{"formula": "protonolysis reaction SiH2I2(g) + PH3(g) → PH2SiH2I(g) + HI(g)", "xc": "ωB97X-D3(BJ)", "length of the newly formed H–I bond in the second product [angstrom]": 1.61, "Mayer bond order of the new H-I bond in the second product": 0.99}
{"formula": "gas-phase protolysis transition state [TaI5···CH3CH(CH3)OH]‡ leading to Ta(CH3CH(CH3)O)I4 + HI", "case": "on the singlet potential energy surface", "xc": "ωB97X-D3(BJ)", "distance between the H and I atoms of the bond being made [angstrom]": 1.74, "Mayer bond order of the incipient H···I bond": 0.72}